First-principles data

Within DFT (r2SCAN), the SrY₄In₅ (110) surface in P4/mmm, #123 (8.0-Å-thick slab) is found to have an electronic density of states near the Fermi level (within about 0.2 eV) of 0.821 states/eV per atom.